crystal; system; method; remark; ground-state Bader charge of Zr [e]; Zr Bader charge (core-hole state, incl. hole charge) [e]
hydroxylated m-ZrO₂(-111) slab with 4.5 bridge-bonded OH per nm² of surface; "surface Zr atom (bonded to 7 O, and to O of the adsorbate; 1.5 Å below the adsorbate-free surface's top heavy atom) beside reacted tBuCOOH (split into C5H9O2 (on Zr) and H (on O)), adsorbed at a surface density of 0.75 × 10¹⁴ per cm²"; r2SCAN on r2SCAN+rVV10 geometries; other products may be lower; 2.69; 2.72